DFT results

At the r2SCAN+rVV10 level, a surface O atom (bonded to Hf, and to Hf of the adsorbate; level with the adsorbate-free surface's top heavy atom) beside the adsorbed product of the step O-H* + O-HfBr3* → (O)2HfBr2* + HBr (earlier: HfBr4 binds at O-H and loses Br as HBr) on HfO2(-111) (monoclinic, hydroxylated, 2.3 terminal OH nm⁻² + 2.3 bridging OH nm⁻²) (adsorbed at an areal density of 0.76/nm²) (remark: the product may have lower forms) shows an O-Hf bond distance of 2.02 Å and an O–Hf bond length to the adsorbate of 1.88 Å.